hexagonal Co$_{3}$N, (10$\bar{1}$0)-plane biaxial strain: +1.6% / PBEsol / lattice constant c 4.342 Å / density 8.441 g/cm³ / mean distance to the nearest neighbour 1.850 Å / shortest distance from N to its first shell of neighbours 1.850 Å / longest distance from N to its first shell of neighbours 1.864 Å / strain normal to the (10-10) plane -1.440 %; vs experimental value: unstrained Co3N (hexagonal close-packed): density 7.92 g/cm³
SnHgCu$_{2}$SSe$_{3}$ (Cm), -0.5% uniaxial deformation along [001] / r²SCANh / computed smallest direct gap 0.349 eV
Pd$_{7}$Mo (P$\bar{6}$m2) / HSE06 / formation energy -0.1 eV per atom
Ag$_{4}$FeHf$_{5}$ (P4/mmm) / MS-B86bl (remark: doubtful: it includes the strain energy of another functional's geometry) / formation energy -0.1 eV per atom
ordered BaSi$_{0.25}$Ge$_{0.75}$ (Cm), +0.8% uniaxial deformation along [010] / r²SCAN / computed band gap 0.0 eV
NiRuY$_{2}$Ge$_{4}$ (Amm2) / PBEsol / volume 18 Å³ per atom
Ni$_{6}$PdPt$_{2}$Fe$_{3}$ (Pmm2) / PBEsol / magnetic moment 1.1 μB per atom
Al$_{2}$Pt$_{2}$Lu (P4/nmm) / WC / density of states within about 0.2 eV of the Fermi level 0.466 states/eV per atom